When single Sn atom on Se-deficient freestanding monolayer 1T-HfSe2, with a closest pair of Se atoms removed from the top and bottom surfaces is calculated with rev-vdW-DF2 on r²SCAN+rVV10 geometries (remark: not checked against measurements; may not be converged; the empty opening is metastable; assumes that the spin changes freely; leaving the opening costs more), the through-plane migration barrier across the sheet from the landing site is 0.18 eV and the trans-sheet penetration energy barrier measured from the deepest adsorption or binding site is 0.22 eV.
When C trapped at a vacancy of N in NNb2 (P-31m) (energetically preferred inequivalent N site, C surrounded by 6 Nb, with vacancy formation, relative to diamond and elemental N) is calculated with PBEsol on rescaled r²SCAN geometries (remark: not checked against measurements), the solution energy without ZPE correction is 1.33 eV.
When an O atom (neighbours Zn at 1.93 Å (which has 4 O), Zn at 1.95 Å (3 O), Ga at 1.96 Å (4 O), Zn at 1.97 Å (4 O); 2.86 Å from the defect) at an O vacancy (charge +2; the missing O was bonded to 4 Zn; nearest metals Zn at 2.4 Å, Zn at 2.5 Å, Zn at 2.5 Å, Zn at 2.7 Å and Zn at 3.6 Å) in amorphous Ga-Zn oxide (Ga:Zn = 1:5) (1 eV broadening, energy scale calibrated to ZnO's measured peak) is calculated with r²SCAN with a full core hole (remark: not checked against measurements; a learned potential made the glass), the peak absorption cross section at the oxygen K edge (1st peak out of 4) is 0.97 Mb, the O K-edge XAS peak cross-section (peak 2 of 4) is 1.12 Mb, the O K-edge XAS peak height (absolute cross section, 3rd of 4 peaks) is 0.96 Mb and the O K-edge XAS peak cross-section (peak 4 of 4) is 0.51 Mb.
We ran r2SCAN on cubic SrTiO3 (Pm-3m) doped with Sb on 12.5% of the Ti sites (2.1×10²¹ cm⁻³) (without spin-orbit coupling, periodic arrangement of neutral dopant atoms, undoped bulk r2SCAN cell dimensions) (remark: the same calculation in HSE06 missed its lab check; forms that distort the whole host were lower) and found that its rigid-band electron optical effective mass of the undoped host at equal carrier density is 0.783 mₑ and its unscreened plasma energy of the undoped host in the rigid-band approximation at the same electron concentration is 1.92 eV.